Computed values

compound; space group; method; remark; result
CsAu3SbCl; P3m1; PET-MAD-S 1.6+D3(BJ) (machine-learned potential); doubtful: it relaxed to a cell whose proportions differ from the given one's by over 8%; "modulus of rigidity (Hill average) 4.91 GPa; modulus of elasticity (Hill average) 13.63 GPa; elastic stiffness constant C11 32.59 GPa; elastic stiffness constant C12 21.41 GPa; elastic stiffness constant C13 14.03 GPa; elastic stiffness constant C33 23.20 GPa"
In₂Ga₃AlSb₆; Pmm2; PET-MAD-S 1.6 (machine-learned potential); -; "modulus of rigidity (Hill average) 25.23 GPa; modulus of elasticity (Hill average) 63.99 GPa"
In₄SbN₃; P-43m; SevenNet-l3i5 (machine-learned potential); -; "modulus of rigidity (Hill average) 23.62 GPa; modulus of elasticity (Hill average) 65.13 GPa; elastic stiffness constant C11 113.2 GPa; elastic stiffness constant C12 77.69 GPa; elastic stiffness constant C44 28.59 GPa; ν_VRH 0.379"
SbScSe2Te; R3m; PET-OMAD-S+D3(BJ) (machine-learned potential); -; "modulus of rigidity (Hill average) 32.34 GPa; modulus of elasticity (Hill average) 80.31 GPa; elastic stiffness constant C11 88.80 GPa; elastic stiffness constant C12 24.84 GPa; elastic stiffness constant C13 37.25 GPa; elastic stiffness constant C33 91.27 GPa"